Computed values

With PET-OMat-S (machine-learned potential), we obtain for PbSi<sub>2</sub>Ge<sub>3</sub> (P3m1) a bulk elastic modulus of 53 GPa.
Calculations on NaBS<sub>2</sub> (Pmc2<sub>1</sub>) with GGA-PBE yield a formation energy per atom of -0.64 eV atom⁻¹.
Calculations on Nb<sub>2</sub>VRe (P2/m) (uniaxially strained by -1% along [010]) with GGA-PBEsol yield a volume per atom of 15.5 Å³ per atom.
With GGA-PBEsol, we obtain for cubic LaAlO<sub>3</sub> (-2% (111) biaxial strain) (remark: doubtful) a hole effective mass (harmonic mean over directions) of 0.844 mₑ.
With GGA-PBEsol, we obtain for CrPbO<sub>4</sub> (Cmmm) an average DOS within approximately ±0.2 eV of the Fermi level of 0.417 states/eV per atom, a spin polarization near the Fermi level of 96.46 % and a maximum local spin moment of 1.991 μB.
With r2SCAN meta-GGA, we obtain for SiGeAs<sub>2</sub>O (P2<sub>1</sub>) an electron band mass of 0.38 mₑ.
With HSEsol, we obtain for a free-standing 2D crystal of HfSnSe<sub>4</sub> (biaxial in-plane strain ε = -0.5%) (remark: doubtful: the step to a band edge, which was taken from another method's bands, may not hold here) a calculated E<sub>g</sub> of 0.00 eV.
Calculations on In<sub>3</sub>Ga<sub>5</sub>Te<sub>3</sub>Se<sub>5</sub> (P3m1) with PBE+D3(BJ) yield a lattice parameter a of 3.979 Å, a unit-cell parameter c of 32.92 Å, a crystal density of 5.411 g/cm³, an average nearest-neighbour interatomic distance of 2.590 Å, a shortest Se–neighbor distance in the first coordination shell of 2.538 Å and a largest Se–ligand distance in the first coordination shell of 2.652 Å.
With GGA-PBE, we obtain for hexagonal WN (P-6m2) an average DOS within approximately ±0.2 eV of the Fermi level of 0.522 states/eV per atom and an average Fermi velocity of 6.943 10⁵ m/s.
With GGA-PBEsol, we obtain for CaAg2O2 (I41/amd) a calculated lowest direct bandgap of 1.388 eV.
With PET-OMAD-S (machine-learned potential), we obtain for RuPt (P4/mmm) (+0.8% biaxial strain in the (001) plane) an energy difference ΔE with respect to the unstrained lattice of 2.644 meV/atom and a ⟨σ<sub>∥</sub>⟩ (tension positive) of 3.695 GPa.
Calculations on ordered AlSb<sub>0.5</sub>As<sub>0.5</sub> (P-4m2) with GGA-PBEsol yield a hole effective mass (harmonic mean over directions) of 0.185 mₑ, an isotropic shear modulus μ (Hill approximation) of 33.18 GPa, an isotropic Young's modulus in the Voigt–Reuss–Hill (VRH) scheme of 84.39 GPa, an elastic stiffness c11 of 112.5 GPa and an elastic stiffness c12 of 26.22 GPa.
Calculations on IrWO<sub>5</sub> (Amm2) (uniaxially strained by -2% along [010]) with GGA-PBE yield an average DOS within approximately ±0.2 eV of the Fermi level of 0.237 states/eV per atom.
Calculations on VMoN2 (P63/mmc) (P-3m1 order with 25% unlike pairs) with PET-MAD-S 1.6 (machine-learned potential) yield a relative energy taking the P3m1 atomic ordering with 12% unlike-species pairs as zero of 14.61 meV/atom.
Calculations on Ba2SrTi3O9 (Pm) (+2.4% biaxial strain in the (001) plane, other dimensions held) with r²SCAN+rVV10 yield a calculated E<sub>g</sub> of 2.41 eV.
Calculations on AuLiGa<sub>2</sub> (Fm-3m) with MS2 yield an average DOS within approximately ±0.2 eV of the Fermi level of 0.279 states/eV per atom and an average Fermi velocity of 10.61 10⁵ m/s.